Calculations on arsenic incorporated on the ruthenium sublattice in cubic RuO2 (ruthenium dioxide) [No. 205] (substituted fraction x = 1/8) with r2SCAN yield a length of lattice vector a of 4.827 angstrom, a mean dopant-site bond length (CN = 6) of 1.893 angstrom and a lattice volume change on a per-atom basis of -0.680 %.
With r2SCAN+rVV10, we obtain for a neutral O vacancy in Ba2YHfO6 [Fm-3m] (40-atom cell, from the pure elements) a defect formation enthalpy ΔHf of -0.02 eV.
Calculations on molybdenum incorporated on the tungsten sublattice in rhombohedral C2Ti2W [No. 160] (14.3% Mo-doped) with MS-PBEl yield a near-Fermi-level density of states (DOS, window half-width ≈ 0.4 eV) of 0.310 states/eV per atom.
Calculations on a neutral Ag interstitial in Ag9ZnIn2 [P4/mmm] (24-atom cell) with r2SCAN yield a largest host-atom relaxation distance of 1.615 angstrom.
With r2SCAN, we obtain for lead incorporated on the thallium sublattice (site 1 of 2) in monoclinic CsI4RbTl2 [No. 10] (substituted fraction x = 1/8) a substitution energy E_sub of 1.52 eV.
With r2SCAN+rVV10+SOC, we obtain for the (10-10) surface of Ba6Pt2Au [P-31m] (13.7 Å film) a WF of 2.34 eV.
Calculations on palladium incorporated on the zinc sublattice (site 3 of 3) in 6H-zinc sulfide [No. 186] (substituted fraction x = 1/18) with r2SCAN (remark: doubtful: the moment doesn't fit the electron count, so bands are partly filled on this k-mesh) yield a total spin magnetic moment of the cell of 1.75 μ_B and a largest atomic spin magnetic moment of 0.783 μ_B.
With LDA, we obtain for the (100) surface of Ca4Sb2N [I4/mmm] (9.5 Å film) a near-Fermi-level density of states (DOS, window half-width ≈ 0.2 eV) of 0.963 states/eV per atom.
With HSE12s, we obtain for the (100) surface of CoPS [Pca21] (10.7 Å film) a calculated bandgap energy of 1.24 eV. When bulk CoPS (pyrite-type derivative, tetragonal) is measured, the band gap is 0.4 eV (298 K).
With r2SCAN+SOC, we obtain for the (001) surface of ZrPdIn2 [Cmcm] (3.5 Å film) a surface energy γ of 1.55 J m-2.
With r2SCAN, we obtain for Ca2Mn2P2N [C2/m] a softest optical mode frequency at q = 0 (negative if unstable) of 162.2 cm-1.
With r2SCAN, we obtain for scandium incorporated on the erbium sublattice in double perovskite Cl6Cs2ErNa (substituted fraction x = 1/4) (remark: doubtful: the cells may be in different spin or electronic states, so their differences needn't come from the stated change) a near-Fermi-level density of states (DOS, window half-width ≈ 0.4 eV) of 0.211 states/eV per atom.
With r2SCAN, we obtain for Se substituting for S in CdZn2STe2 [P3m1] (1 in 9) a length of lattice vector a of 4.282 angstrom, a c of 10.42 angstrom, a mean dopant-site bond length (CN = 4) of 2.614 angstrom and a lattice volume change on a per-atom basis of 0.481 %.
With N12-SX, we obtain for monoclinic As2CsInMg [No. 12] a calculated bandgap energy of 1.36 eV.
Calculations on a neutral Br-on-S antisite (3-fold site) in MgMnBi2S4Br2 [C2/m] (30-atom cell, from the pure elements) with r2SCAN (remark: not the ground state) yield a defect formation enthalpy ΔHf of 0.80 eV.
With HSE06, we obtain for barium incorporated on the strontium sublattice in tetragonal Ga10PdSr2 [No. 139] (substituted fraction x = 1/4) a near-Fermi-level density of states (DOS, window half-width ≈ 0.4 eV) of 0.236 states/eV per atom.
With r2SCAN+SOC, we obtain for the (001) facet of tetragonal CuPt [No. 141] (15.2 Å slab) a WF of 5.32 eV.
Calculations on HfAuN [I4/mmm] with r2SCAN yield a near-Fermi-level density of states (DOS, window half-width ≈ 0.2 eV) of 0.210 states/eV per atom.
Calculations on the (010) surface of Co3NiCu3 [Imm2] (8.7 Å film) with r2SCAN yield a near-Fermi-level density of states (DOS, window half-width ≈ 0.2 eV) of 0.637 states/eV per atom, a spin polarisation near the Fermi level of -58.04 % and a largest atomic spin magnetic moment of 2.099 μ_B.
With SG4, we obtain for the (110) facet of tetragonal Ag8Ga [No. 139] (12.1 Å slab) a near-Fermi-level density of states (DOS, window half-width ≈ 0.2 eV) of 0.298 states/eV per atom.
Calculations on a neutral niobium antisite on the scandium site in rhombohedral NbO12Sc6 [No. 148] (supercell of 38 atoms) with r2SCAN yield a mean radial shift ⟨Δr⟩ of the defect's first neighbours (negative if inward) of -0.107 angstrom and a largest host-atom relaxation distance of 0.191 angstrom.
With HSE06, we obtain for the (110) facet of orthorhombic AsNi3S [No. 26] (9.5 Å slab) a WF of 5.02 eV.
Calculations on a neutral vacant chlorine site (2-fold site) in monoclinic CdCl2OPb [No. 14] (40-atom supercell, elemental reference states) with SOGGA (remark: doubtful: it includes the strain energy of another functional's geometry) yield a defect formation enthalpy ΔHf of 3.28 eV.
With LDA, we obtain for titanium incorporated on the hafnium sublattice in cubic HfPd3 [No. 221] (substituted fraction x = 1/8) (remark: doubtful) a spin polarisation near the Fermi level of 23.09 %, a total spin magnetic moment of the cell of 0.899 μ_B and a largest atomic spin magnetic moment of 0.579 μ_B.
With PBEsol, we obtain for trigonal CaO6PdSe [No. 149] (remark: doubtful) a hole eff. mass (directional harmonic avg.) of 5.418 mₑ.
With SevenNet-l3i5 (machine-learned potential), we obtain for Cd substituting for Zn in La3Pt4Zn4 [C2/m] (1 in 12) a substitution energy E_sub of 0.32 eV.
With HSE06, we obtain for the (110) facet of orthorhombic Ce2Si7 [No. 65] (5.7 Å slab) (remark: doubtful: it includes the strain energy of another functional's geometry) a surface energy γ of 1.10 J m-2.
Calculations on nickel incorporated on the tin sublattice in L12 Pt3Sn [No. 221] (substituted fraction x = 1/8) with r2SCAN+rVV10 yield a near-Fermi-level density of states (DOS, window half-width ≈ 0.4 eV) of 0.506 states/eV per atom, a spin polarisation near the Fermi level of -22.99 % and a largest atomic spin magnetic moment of 1.253 μ_B.
Calculations on a neutral Zn-on-Ni antisite (site 2 of 2) in Ni4ZnO8 [R-3m] (26-atom cell) with PBEsol (remark: not the ground state) yield a near-Fermi-level density of states (DOS, window half-width ≈ 0.4 eV) of 0.406 states/eV per atom, a spin polarisation near the Fermi level of 16.27 %, a total spin magnetic moment of the cell of 2.669 μ_B and a largest atomic spin magnetic moment of 1.290 μ_B.
With r2SCAN, we obtain for monoclinic Ag2Cr2S6Sb [No. 12] a length of lattice vector a of 6.294 angstrom, a unit cell dimension b of 10.87 angstrom and a c of 7.590 angstrom.
Calculations on a neutral vacant aluminum site (site 2 of 2) in orthorhombic Al3As2GaP2 [No. 38] (32-atom supercell, elemental reference states) with PBEsol yield a defect formation enthalpy ΔHf of 4.34 eV.
Calculations on phosphorus incorporated on the oxygen sublattice (2-fold site) in indium vanadate-V (3.12% P-doped) with PBEsol+U yield a total spin magnetic moment of the cell of 1 μ_B and a largest atomic spin magnetic moment of 0.951 μ_B.